| formula | symmetry | system | functional | remark | result |
|---|---|---|---|---|---|
| ZrSn3S6Se2 | P3m1, No. 156 | point defect As_Se (next to 3 Zr), 1 out of 6 | HSE06+D3(BJ) | doubtful: it includes the strain energy of another functional's geometry | ΔE_sub 2.64 eV |
| Ag6TaNbTe8 | P-4m2, No. 115 | point defect Ni_Ag (site 1 of 3), 1 out of 12 | r2SCAN meta-GGA | - | total magnetization of the cell 1 Bohr magnetons; maximum local spin moment 0.592 Bohr magnetons |
| ThSe | - | (110)-oriented slab, t ≈ 10 Å, outermost Th atoms replaced with Y | HSE06 hybrid DFT | - | electronic density of states near the Fermi level (within about 0.2 eV) 0.460 states/eV per atom |
| Hf3Ge2 | P4/mbm, No. 127 | point defect Li_Hf (4-fold site), 1 out of 18 | HSE03 | - | electronic density of states near the Fermi level (within about 0.4 eV) 0.463 states/eV per atom |
| Ti4Cu3O12 | Im-3, No. 204 | point defect Hf_Ti, 1 out of 8 | r2SCAN meta-GGA | - | lattice parameter a 7.356 Å; mean distance between the dopant and its 6 nearest neighbours 2.062 Å; volume change per atom 1.868 % |
| Mo2SSe2Te | - | freestanding sheet | TASK | doubtful | ionisation energy 4.85 eV |
| Ca2BeN2 | I4/mmm | O substituting for N, 1 in 10 | optB88-vdW+SOC | doubtful | total magnetization of the cell 0.345 Bohr magnetons; maximum local spin moment 0.007 Bohr magnetons |
| Cs2ZnSnTe4 | I-42m, No. 121 | - | r2SCAN meta-GGA | - | electron effective mass 0.44 m_e |
| Mg3BN3 | P4/mmm, No. 123 | (110) surface plane, 4.4 Å thin film | SCAN+rVV10 | - | ionisation energy 4.38 eV |
| Ga2Al2S2Te3Se | P1, No. 1 | - | r2SCAN meta-GGA | - | mh* (harmonic average over directions) 0.540 m_e; G_VRH 19.32 GPa; E_Hill 47.20 GPa; alloy formation enthalpy from the Cc parent compounds GaAlSSe2 and GaAlSTe2 11.21 meV per atom; ν_VRH 0.222; polycrystalline longitudinal sound velocity 3.566 km/s |
| CrSnO2 | P6_3/mmc, No. 194 | point defect Pb_Sn, 1 out of 8 | HSE12s | - | total magnetization of the cell 23.61 Bohr magnetons; maximum local spin moment 2.693 Bohr magnetons |
| ZrTiFe2 | P4/mmm | neutral Zr vacancy, 32-atom cell, from the pure elements | GGA-PBEsol | - | E_form 2.93 eV |
| rock-salt TiC | Fm-3m | Re substituting for Ti, 12.5% Re | r2SCAN+SOC | - | electronic density of states near the Fermi level (within about 0.4 eV) 0.323 states/eV per atom |
| BaFeRhAs2 | I-4m2, No. 119 | (100) surface plane, 6.0 Å thin film | HSE06 hybrid DFT | doubtful: it includes the strain energy of another functional's geometry | surface energy σ 0.33 J/m^2 |
| La2ZnIn | P4/mmm, No. 123 | (110) surface plane, 8.0 Å thin film | HSE06 hybrid DFT | - | computed bandgap 0.00 eV |
| La2WO6 | P2_1/c, No. 14 | - | mBEEF | - | computed largest eigenvalue gap in the neighborhood of the Fermi level 3.645 eV; computed energy of the lowest unoccupied state relative to the highest occupied state 3.645 eV |